DFT results

compound; case; functional; remark; result
diamond-cubic germanium; pair made of As at a substitutional site and interstitial O (As_Ge–Oᵢ), at the measured lattice, charge +1, atom: As with 4 Ge at 2.44 to 2.50 Å and 1 O at 2.85 Å, part of the defect; PBEsol ΔSCF on r²SCAN geometries; "such values missed their lab check; one k-point can split like atoms by about 0.3 eV; less sure, as charge may have moved towards the hole"; As 3d core-level shift with respect to As_Ge in the +1 charge state -0.13 eV
amorphous indium gallium zinc oxide with an atomic ratio of In:Ga:Zn = 1:1:4; "Zn atom (bonded to 4 O; 3.55 Å from the defect) at interstitial H (charge -1; as H on metal; nearest metals Zn at 1.7 Å, In at 1.9 Å, Zn at 2.5 Å, In at 2.9 Å and Zn at 3.2 Å)"; r²SCAN; "not checked against measurements; a learned potential made the glass; usually not the lowest form at this charge; without the cell's charged background, about 0.2 eV higher per unit of positive charge; with the core hole its sign may differ"; "initial-state Zn 1s core-level shift (CLS) from the mean Zn binding energy in the defect-free film 0.59 eV; initial-state Zn 1s core-level binding energy shift relative to the same atom in the defect-free structure 0.43 eV"
hexafluoroacetylacetone (enol) adsorbed on bare α-Al2O3(0001); coverage 0.73 per nm², intact; rev-vdW-DF2//r²SCAN+rVV10; "not checked against measurements; at best metastable, as a reacted form is lower in r2SCAN+rVV10; a bond of the surface opens"; electronic adsorption energy ΔE_ads, exothermic negative -1.35 eV
gaseous C2HF; name: fluoroacetylene; binary-encounter-Bethe (BEB) theory on Hartree-Fock orbitals with an ωB97M-V threshold; -; maximum total EI cross section 4.78 Å²